Q: What does DFT-HSE06 give for ordered CdGeAs0.5P1.5 (11-1) (C2, No. 5) (outermost layer CdP, subsurface Ge, from the bulk band edges)?
A: The electron affinity χ is 4.0 eV.

Q: What does DD-RSH-CAM give for Si on Al's site in Ag2Al2Se3S (C2)?
A: The (+/-) level relative to the valence band maximum is 2.78 eV and the (+/-) level's depth below the conduction band minimum is 0.34 eV.

Q: What does DFT-r2SCAN give for Ba2CuWO6 (101) (I4/mmm, No. 139) (outermost layer a half layer of Cu, subsurface BaO2, from the bulk band edges)?
A: The ionization potential (IP) is 4.6 eV.

Q: What does r²SCAN+rVV10 give for a neutral Zr monovacancy in CdI2-type ZrTe2 (Zr-rich conditions)?
A: The E_f (unrelaxed) is 5.35 eV and the ΔM_tot is 0.0 Bohr magnetons.

Task: estimate the r²SCAN with HSE06 band edges result for antisite Al on the Y sublattice in YAlTeO6 (P-31c, No. 163) (remark: further charges may be stable).
Answer: N_unpaired (q = +1) 1 and N_unpaired (q = 0) 0.00

Task: estimate the DFT-r2SCAN result for the (10-11) surface of TaRu3 (R-3m) (ending in half a plane of Ru over 2 Ru and TaRu).
Answer: mean in-plane tensile surface stress 3.0 N/m

Task: estimate the r²SCAN with HSE06 band edges result for an Y interstitial in fergusonite YNbO4 (C2/c, No. 15) (remark: further charges may be stable).
Answer: PL band width W(300 K) for hole capture by the +2 state 0.46 eV

Task: estimate the r²SCAN+rVV10 with HSE06 band edges result for a S interstitial in WS2 (P-6m2, No. 187) (growth conditions giving the lowest defect formation energy) (remark: further charges may be stable).
Answer: formation energy (charge 0, Fermi level at VBM) 1.81 eV, formation energy (charge -1, Fermi level at VBM) 4.02 eV and formation energy (charge -2, Fermi level at VBM) 4.76 eV

Q: What does DFT-r2SCAN give for cubic Ti2C (110) (outermost layer a half layer of Ti2C, subsurface Ti2C and Ti2C)?
A: The outward relaxation of surface Ti atoms relative to the slab center is -0.11 angstrom and the outward relaxation of surface C atoms relative to the slab center is -0.08 angstrom.

Task: estimate the r²SCAN with HSE06 band edges result for substitutional As on the Si site in BaRh2Si9 (C2/c, No. 15) (reduced coordinates (0, 0.75, 0.25), position 4e) (remark: further charges may be stable).
Answer: (+/0) level relative to the valence band maximum 0.33 eV and donor ionization energy (+/0) 0.01 eV

Q: What does DFT-r2SCAN give for a self-localized hole in CuNbS3 (Pnma, No. 62) (remark: no self-trapped carrier was found)?
A: The trapping energy is 0.00 eV.

Task: estimate the r²SCAN+rVV10 with HSE06 band edges result for substitutional Ni on the Ta site in Ag3TaS4 (P-43m, No. 215) (growth conditions giving the lowest defect formation energy) (remark: further charges may be stable).
Answer: formation energy (charge +1, Fermi level at VBM) 2.64 eV, formation energy (charge 0, Fermi level at VBM) 2.80 eV, formation energy (charge -1, Fermi level at VBM) 3.83 eV, formation energy (charge -2, Fermi level at VBM) 5.77 eV and formation energy (charge -3, Fermi level at VBM) 8.52 eV